Calculated properties

sp²-bonded amorphous BN, reaction B-N + NH3 → B-NH2 + H-N of one molecule with one B-N bond, at one 1.51 Å bond picked for a low transition state and for a low product, with the attacked B bonded to 3 N, and the leaving N to 3 B at angles of 105° and 135° to the bond, with the molecule beside it, before it reacts
functional: r2SCAN+rVV10
remark: the glass is a bond-switching model; the molecule is no longer intact at the start
partial charge of the attacked boron from Bader analysis: 2.28 e
Bader charge on the leaving N atom: -2.15 e
QTAIM charge of the molecule's N atom: -1.52 e
Bader charge of the transferred hydrogen: 0.46 e

amorphous SiBCN with 8% H (modelled as Si28B24N54C8H10), reaction B-N + H2 → B-H + H-N of one molecule with one B-N bond, at one 1.46 Å bond picked as typical, with the attacked B bonded to 2 N and 1 C, and the leaving N to 2 B and 1 Si at angles of 113° and 137° to the bond, before the molecule comes
functional: r2SCAN+rVV10
remark: the glass is a bond-switching model
partial charge of the attacked boron from Bader analysis: 2.10 e
Bader charge on the leaving N atom: -2.26 e

Si$_{28}$B$_{6}$P$_{4}$O$_{75}$ model of BPSG with three B and two P for every 14 Si, reaction B-O + HCl → B-Cl + H-O of one molecule with one B-O bond, at one 1.35 Å bond picked as typical, with the attacked B bonded to 3 O, and the leaving O to 1 B and 1 Si at an angle of 142° to the bond, with the molecule beside it, before it reacts
functional: r2SCAN+rVV10
remark: the glass is a bond-switching model
partial charge of the attacked boron from Bader analysis: 2.43 e
Bader charge on the leaving O atom: -1.62 e
QTAIM charge of the molecule's Cl atom: -0.31 e
Bader charge of the transferred hydrogen: 0.33 e